First-principles data

indium phosphide, +0.5% isotropic strain within the (001) plane by MACE-MPA-0 (machine-learned potential) => ΔE vs. the undeformed cell 0.333 meV/atom, average in-plane normal stress (+ tensile, − compressive) 0.398 GPa
Co2Ni2Si7W in R3m, -0.5% isotropic strain within the (0001) plane by GFN1-xTB (tight binding) (remark: doubtful: it relaxed to a cell whose proportions differ from the given one's by over 8%) => ΔE vs. the undeformed cell 0.392 meV/atom, average in-plane normal stress (+ tensile, − compressive) -0.920 GPa
quartz (silica) in P3_221, -1% isotropic strain within the (0001) plane by PET-MAD-S 1.6 (machine-learned potential) => ΔE vs. the undeformed cell 0.721 meV/atom, average in-plane normal stress (+ tensile, − compressive) -0.922 GPa
La3O6Y in Cm, +2% isotropic strain within the (001) plane by PET-OMat-S (machine-learned potential) => ΔE vs. the undeformed cell 8.590 meV/atom, average in-plane normal stress (+ tensile, − compressive) 4.187 GPa
AlAs3Ga2 in Imm2, biaxially strained by +1.5% in the (001) plane, cell otherwise fixed by GFN1-xTB (tight binding) => ΔE vs. the undeformed cell 3.889 meV/atom, average in-plane normal stress (+ tensile, − compressive) 1.696 GPa
HgLuV in Fmm2, -2% isotropic strain within the (010) plane by MACE-MPA-0 (machine-learned potential) => ΔE vs. the undeformed cell 7.445 meV/atom, average in-plane normal stress (+ tensile, − compressive) -3.026 GPa
CoNi3Si8 in Cmmm, +0.5% biaxial strain in the (001) plane by MACE-MPA-0 (machine-learned potential) => ΔE vs. the undeformed cell 0.539 meV/atom, average in-plane normal stress (+ tensile, − compressive) 1.284 GPa
In4Al2P3As3 in Pmm2, -3% biaxial strain in the (001) plane by PBE => ΔE vs. the undeformed cell 13.62 meV/atom, average in-plane normal stress (+ tensile, − compressive) -2.913 GPa
cubic indium nitride, [111] axis strained uniaxially by +2% by PBE => ΔE vs. the undeformed cell 3.657 meV/atom, longitudinal stress in uniaxial tension (+) or compression (−) 3.929 GPa
lithium iodate in P6_3, biaxially strained by +2% in the (0001) plane, cell otherwise fixed by PW91 => ΔE vs. the undeformed cell 3.855 meV/atom, average in-plane normal stress (+ tensile, − compressive) 2.295 GPa
CaH2O2, ultrathin sheet, -3% equibiaxial in-plane strain by r²SCAN => ΔE vs. the undeformed cell 9.856 meV/atom, average in-plane stress (tensile positive) -2.173 N/m
HfZrTi2O8 in C222, -2% biaxial strain in the (100) plane by CHGNet 0.3.0 (machine-learned potential) => ΔE vs. the undeformed cell 4.754 meV/atom, average in-plane normal stress (+ tensile, − compressive) -2.903 GPa
ordered HgS0.5Te0.25Se0.25 in P-4m2, +1.2% isotropic strain within the (110) plane by Stillinger-Weber (force field) => ΔE vs. the undeformed cell 1.589 meV/atom, average in-plane normal stress (+ tensile, − compressive) 0.756 GPa
cubic barium titanate, sheared by +5.4% between the [110] and [001] axes by rigid-ion Morse (force field) => ΔE vs. the undeformed cell 15.25 meV/atom, shearing stress (τ) 7.062 GPa
MoSeTe in P-6m2, +1% biaxial strain in the (0001) plane by PET-OMat-S+D3(BJ) (machine-learned potential) => ΔE vs. the undeformed cell 2.382 meV/atom, average in-plane normal stress (+ tensile, − compressive) 1.706 GPa
C2N3Ti3V2 in R3m, sheared by +5.4% between the [0001] and [1-100] axes by GFN1-xTB (tight binding) => ΔE vs. the undeformed cell 8.861 meV/atom, shearing stress (τ) 6.094 GPa